{"compound": "Sr3Au9In2", "space_group": "Immm", "method": "r²SCAN", "E_f [eV/atom]": -0.60}
{"compound": "Th3AmO8", "space_group": "R-3m", "method": "r²SCAN", "maximum local spin magnetic moment μ_spin within a sphere [μ_B]": 4.68}